Calculated properties

formula	space group	theory	remark	mixing energy relative to Sn₂GeSiO₈ and Pb₂GeSiO₈ in the Pmmm structure [meV/atom]
PbSnGeSiO₈	Pmmm	PBEsol	doubtful: the cell and its end members may not have kept one structure	-6.451